First-principles data

Gd<sub>6</sub>TeO<sub>12</sub> [R-3] was studied in PBEsol+SOC, where its mean electron effective mass equals 1.07 m_e.
Within vdW-DF3-opt2, NaCa<sub>2</sub>AlS<sub>4</sub> [I-42m] is found to have a mean electron effective mass of 0.30 m_e.
Within MGGAC, ordered BaS<sub>0.25</sub>Se<sub>0.75</sub> [P4/mmm] (remark: doubtful) is found to have a mean electron effective mass of 0.43 m_e.
BeZnS<sub>2</sub> [Cm] was studied in PBEsol, where its mean electron effective mass equals 0.40 m_e.
Within PBEsol, ordered In<sub>1.5</sub>Al<sub>0.5</sub>O<sub>3</sub> [R3] is found to have a mean electron effective mass of 0.21 m_e.
Hf<sub>2</sub>Ir<sub>2</sub>BiSb [P-4m2] was studied in r2SCAN, where its mean electron effective mass equals 0.08 m_e.
BaSrLuBiO6 [F-43m] was studied in LDA, where its mean electron effective mass equals 0.29 m_e.
Within HISS, Mg<sub>3</sub>Zn<sub>3</sub>S<sub>4</sub>Te<sub>2</sub> [P3m1] is found to have a mean electron effective mass of 0.23 m_e.
ZrTeH<sub>2</sub> [R3m] was studied in TASK, where its mean electron effective mass equals 0.32 m_e.
NbRhSi [F-43m] was studied in r2SCAN, where its mean electron effective mass equals 0.20 m_e.
SrCaBi<sub>2</sub>O<sub>6</sub> [R3] was studied in PBEsol, where its mean electron effective mass equals 2.00 m_e.
Within LDA, Cs2MgSiTe4 [I-42m] is found to have a mean electron effective mass of 0.40 m_e.